Mn6AlSi (manganese aluminum silicide) [#123] / r²SCAN+DMFT at 600 K with a fixed double counting, paramagnetic, with an assumed rate for phonons / ρ_DMFT(600 K): 124 micro-ohm cm / S(600 K) from paramagnetic DMFT: 6 μV/K
TiFe7 [Pmmm] / r²SCAN+DMFT at 600 K with a fixed double counting, paramagnetic, with an assumed rate for phonons / ρ_DMFT(600 K): 89 micro-ohm cm / S(600 K) from paramagnetic DMFT: 6 μV/K
intermetallic Dy5Co2Au [#140] / r²SCAN+DMFT at 600 K with a fixed double counting, paramagnetic, with an assumed rate for phonons (remark: with mostly assumed scattering) / ρ_DMFT(600 K): 106 micro-ohm cm / DMFT Seebeck coefficient at 600 K: 2.2 μV/K
Cr3AlB4 (chromium aluminum boride) [#47] / r²SCAN+DMFT at 600 K with a fixed double counting, paramagnetic, with an assumed rate for phonons (remark: with mostly assumed scattering) / ρ_DMFT(600 K): 86 micro-ohm cm / DMFT Seebeck coefficient at 600 K: -3.6 μV/K